Crystal; Space group; System; Functional; Remark; Theoretical bandgap [eV]; measured
ordered In0.5Ga1.5O3; Cm, monoclinic; -; DFT (PBE); -; 1.32; In0.5Ga1.5O3 (alloy): band gap = 4.55 eV (film)
MgBe2N2; P-3m1, trigonal; -; WC; -; 4.12; -
TaSbO5; Pmma, orthorhombic; -; HSE03; -; 1.49; -
TiSeTe; -; isolated sheet; HSE06 hybrid DFT; -; 0.88; -
ordered Si0.5Ge0.5; Ama2, orthorhombic; -; DFT-LDA; -; 0.34; Si0.5Ge0.5 (alloy, amorphous): optical gap = 1.43 eV (film, hydrogenated a-Si,Ge:H, about 50 at.% Ge, magnetron sputtered, Tauc plot)
rutile (TiO2); -; +2% uniaxial strain along [100], other dimensions held; MS2; -; 2.28; unstrained TiO2 (rutile, P42/mnm): band gap = 3.03 eV (bulk)
rock-salt AgCl; Fm-3m, cubic; -2% biaxial strain in the (111) plane; GW (G0W0@PBE); -; 2.34; unstrained AgCl (NaCl-type, Fm-3m): band gap = 3.25 eV (single crystal, indirect, optical absorption)
c-BN; -; +1.2% uniaxial strain along [110]; GW (G0W0@PBE); -; 5.91; unstrained BN (zincblende, F-43m): band gap = 6.4 eV (300 K, indirect)
ordered InSe0.75S0.25; P3m1, trigonal; -; PBEsol+D3(BJ); -; 0.35; -
ordered HgS0.5Te0.5; Pmmn, orthorhombic; -; DFT (PBE); -; 0.00; -
LaY4N5; R-3m; -; DFT-LDA; doubtful: the gap is so narrow that the bands may be crossed or inverted; 0.12; -
ordered W0.5Mo0.5S2; -; isolated sheet; HSE03; -; 2.22; -